HSE06 ΔSCF on r2SCAN geometries predicts that an In atom (with a share of the trapped electrons; neighbours O at 2.14, 2.22 and 2.39 Å; nearest metal Ga at 3.22 Å; 4.11 Å from the defect) at interstitial H (charge -1; as a hydroxyl; nearest metals Ga at 2.3 Å, Ga at 2.5 Å, In at 2.7 Å, In at 2.9 Å and Ga at 2.9 Å) in amorphous phase of InGaZnO4 (3 K/ps quench) (remark: not checked against measurements; a learned potential made the glass; it may ionize in a larger cell; metals trap two of the electrons, and in HSE06 such forms are almost never as stable as charge +1; includes a lasting rearrangement of the glass; without the cell's charged background, about 0.2 eV higher per unit of positive charge) has an In 3d chemical shift in binding energy, referenced to the average of all In sites in the defect-free film of -1.07 eV.